DFT results

DFT-PBEsol gives P$_{\mathrm{N}}$ in β-silicon nitride (6h site of nitrogen, -2 charge state, off-site relaxed P) (remark: its small supercell probably lowers the symmetry) a smallest eigenvalue of the on-site force-constant matrix of P of 6.2 eV/Å², a P self-force constant in the principal direction of intermediate stiffness of 21.7 eV/Å² and a P self-force constant along the stiffest principal axis of 29.0 eV/Å².